{"compound": "the reaction SiHCl3* → SiCl3* + H* on Si-terminated tetragonal MoSi2(112) precovered with 14.5 F per nm²", "system": "1.24 nm² cell", "method": "r2SCAN+rVV10//rev-vdW-DF2", "remark": "the same calculation in rev-vdW-DF2 missed its lab check on clean surfaces' barriers; the layer has a lower arrangement that the search missed; the surface itself rearranges; the layer rearranges into a higher form than its reference, and a lower one may exist; may include a further rebuilding of the surface", "energy of the transition state relative to the gas-phase reactant [eV]": 1.17, "energy of the transition state less that on the clean surface, both relative to the gas [eV]": 0.99}
{"compound": "H₂O(ads) → OH(ads) + H(ads) on Mo₃Si(110) (Si termination, O precoverage 17.7 nm⁻²)", "system": "slab area 1.35 × 10⁻¹⁴ cm² per cell", "method": "optB88-vdW//rev-vdW-DF2", "remark": "the same calculation in rev-vdW-DF2 missed its lab check on clean surfaces' barriers; the layer has a lower arrangement that the search missed; the barrier may be far too high, as the path may not begin at the reactant's lowest pose; the surface itself rearranges; counts from the reactant's rearranged layer; the top may be too high, as its layer is in a higher form than the reactant's; may include a further rebuilding of the surface; only an estimate, as no saddle converged", "energy of the transition state relative to the gas-phase reactant [eV]": 0.91, "energy of the transition state less that on the clean surface, both relative to the gas [eV]": 0.55}
{"compound": "CH₃OH* dissociation to CH₂OH* + H* on O/Ru(10-15) with 8.9 O atoms/nm²", "system": "slab area 1.35 × 10⁻¹⁴ cm² per cell", "method": "r2SCAN+rVV10//rev-vdW-DF2", "remark": "the same calculation in rev-vdW-DF2 missed its lab check on clean surfaces' barriers; the layer rearranges into a higher form than its reference, and a lower one may exist; the search may have missed a lower arrangement of the layer; any barrier to entering the layer is left out", "energy of the transition state relative to the gas-phase reactant [eV]": -0.09}
{"compound": "reaction Ir(MeCp)(cod)* → Ir(cod)* + (MeCp)* on Ir(111) precovered with 3.7 NH per nm²", "system": "1.61 nm² cell, cod: 1,5-cyclooctadiene", "method": "RPBE//rev-vdW-DF2", "remark": "the layer has a lower arrangement that the search missed; the barrier may be too high, as the path starts above the reactants' lowest state; the search may have missed a lower arrangement of the layer; the saddle is mainly another motion than the bond's breaking", "energy of the transition state relative to the gas-phase reactant [eV]": 2.26}
{"compound": "reaction Cu(P(CH3)3)(acac)* → Cu(CH3C(O)CHC(CH2)O)(P(CH3)3)* + H* on Al-terminated θ-CuAl2(001) precovered with 5.5 CH3 per nm²", "system": "1.83 nm² cell, acac: acetylacetonate", "method": "optB88-vdW//rev-vdW-DF2", "remark": "the same calculation in rev-vdW-DF2 missed its lab check on clean surfaces' barriers; the surface itself rearranges; the layer rearranges into a higher form than its reference, and a lower one may exist", "energy of the transition state relative to the gas-phase reactant [eV]": -1.63, "energy of the transition state less that on the clean surface, both relative to the gas [eV]": 0.55}
{"compound": "reaction CO* → C* + O* on Mo(110) precovered with 2.3 acac per nm²", "system": "1.75 nm² cell, acac: acetylacetonate", "method": "r2SCAN+rVV10//rev-vdW-DF2", "remark": "the same calculation in rev-vdW-DF2 missed its lab check on clean surfaces' barriers; the layer has a lower arrangement that the search missed; any barrier to entering the layer is left out", "energy of the transition state relative to the gas-phase reactant [eV]": -1.38}
{"compound": "the reaction Ru(CO)5* → Ru(CO)4* + CO* on Al-terminated RuAl(100) precovered with 16.1 H per nm²", "system": "1.61 nm² cell", "method": "rev-vdW-DF2", "remark": "this method missed its lab check on clean surfaces' barriers; any barrier to entering the layer is left out", "energy of the transition state relative to the gas-phase reactant [eV]": -1.98}
{"compound": "reaction CoCp(CO)2* → Co(cyclo[CCHCHCHCH])(CO)2* + H* on Co/Si-terminated CoSi(100) precovered with 1.9 (Cp) per nm²", "system": "slab area 1.56 × 10⁻¹⁴ cm² per cell", "method": "optB88-vdW//rev-vdW-DF2", "remark": "the same calculation in rev-vdW-DF2 missed its lab check on clean surfaces' barriers", "energy of the transition state relative to the gas-phase reactant [eV]": -1.64, "energy of the transition state less that on the clean surface, both relative to the gas [eV]": 0.38}
{"compound": "reaction Rh(EtCp)(cod)* → Rh(EtCp)* + cod* on Rh(211) precovered with 7.9 NH per nm²", "system": "1.78 nm² cell, cod: 1,5-cyclooctadiene", "method": "RPBE//rev-vdW-DF2", "remark": "DFT didn't follow the whole path", "energy of the transition state relative to the gas-phase reactant [eV]": 3.07}
{"compound": "Ta(CH₃)₃Cl₂(ads) → Ta(CH₃)₃Cl(ads) + Cl(ads) on TaSi₂(10-12) (Si termination, Ta precoverage 17.7 nm⁻²)", "system": "slab area 1.53 × 10⁻¹⁴ cm² per cell", "method": "r2SCAN+rVV10//rev-vdW-DF2", "remark": "the same calculation in rev-vdW-DF2 missed its lab check on clean surfaces' barriers; the layer has a lower arrangement that the search missed; the barrier may be far too high, as the path may not begin at the reactant's lowest pose; the surface itself rearranges", "energy of the transition state relative to the gas-phase reactant [eV]": -5.47, "energy of the transition state less that on the clean surface, both relative to the gas [eV]": -4.44}
{"compound": "the reaction ScCp3* → Sc(cyclo[CCHCHCHCH])Cp2* + H* on Sc/Si-terminated ScSi(010) (axes c < a < b)", "method": "rev-vdW-DF2", "remark": "this method missed its lab check", "energy of the transition state relative to the gas-phase reactant [eV]": -1.56}
{"compound": "CH₃CH₂CH₂CH₃(ads) → CH₃CH₂CH₂CH₂(ads) + H(ads) on C54-TiSi₂(131) (Si/Ti termination, a < b < c)", "method": "RPBE//rev-vdW-DF2", "remark": "the barrier may be too low, as DFT didn't follow the whole path", "energy of the transition state relative to the gas-phase reactant [eV]": 1.16}
{"compound": "reaction Ti(N(CH3)2)2Cl2* → Ti(CH3NCH2)(N(CH3)2)Cl2* + H* on Al-terminated Al3Ti(110) precovered with 2.9 N(CH3)2 per nm²", "system": "slab area 1.4 × 10⁻¹⁴ cm² per cell", "method": "r2SCAN+rVV10//rev-vdW-DF2", "remark": "the same calculation in rev-vdW-DF2 missed its lab check on clean surfaces' barriers; may include the slab's own magnetism; the program warned about an electronic state; the layer rearranges into a higher form than its reference, and a lower one may exist", "energy of the transition state relative to the gas-phase reactant [eV]": 0.60, "energy of the transition state less that on the clean surface, both relative to the gas [eV]": 1.22}
{"compound": "reaction Mo((CH3)3CN)2(N(CH3)2)2* → Mo((CH3)3CN)(N(CH3)2)2* + (CH3)3CN* on Si-terminated Mo5Si3(110)", "method": "RPBE//rev-vdW-DF2", "energy of the transition state relative to the gas-phase reactant [eV]": 2.52}
{"compound": "reaction SiH3N(CH3)2* → N(CH3)2* + SiH3* on Si-terminated PtSi(011) (axes b < a < c) precovered with 3.8 CH2CHCH2 per nm²", "system": "slab area 1.58 × 10⁻¹⁴ cm² per cell", "method": "optB88-vdW//rev-vdW-DF2", "remark": "the same calculation in rev-vdW-DF2 missed its lab check on clean surfaces' barriers; any barrier to entering the layer is left out", "energy of the transition state relative to the gas-phase reactant [eV]": -0.28}
{"compound": "dissociation of adsorbed Al(CH₃)₂Cl into Al(CH₃)₂* and Cl* on the Al/Rh-terminated (110) surface of RhAl at a Cl precoverage of 5.9 nm⁻²", "system": "slab area 1.01 × 10⁻¹⁴ cm² per cell", "method": "rev-vdW-DF2", "remark": "this method missed its lab check on clean surfaces' barriers; only an estimate, as no saddle converged", "energy of the transition state relative to the gas-phase reactant [eV]": -0.27, "energy of the transition state less that on the clean surface, both relative to the gas [eV]": 1.26}